DFT results

r²SCAN predicts that Al segregated at the Σ9 (114)[11̄0] symmetric tilt grain boundary in fcc Ir (1.25 nm² per solute atom) (remark: this method missed its lab check) has a min E_seg vs. substitutional solute in bulk Ir (E_seg < 0: segregation favored) of -0.36 eV.